Calculated properties

Mg$_{2}$Pb$_{3}$S$_{4}$Se (11$\bar{2}$0) [#166], t$_{film}$ = 4.0 Å | HSEsol | calculated smallest direct gap 3.140 eV
Pb$_{4}$CdTe$_{5}$ (1 0 0) [#12], t$_{film}$ = 7.7 Å | PBEsol | calculated smallest direct gap 0.546 eV